Gd2Ti2O7 (space group Fd-3m)
functional: HSE06, on the structure from r2SCAN
electronic permittivity in HSE06: 4.99

orthorhombic ScOBr (space group No. 62)
functional: HSE06, on the structure from r2SCAN+rVV10
electronic permittivity in HSE06: 3.45

TlRuI3 (space group Pnma)
functional: HSE06, on the structure from r2SCAN+rVV10
electronic permittivity in HSE06: 7.08

orthorhombic GdAuO$_3$ (space group No. 62)
functional: HSE06, on the structure from r2SCAN
electronic permittivity in HSE06: 5.14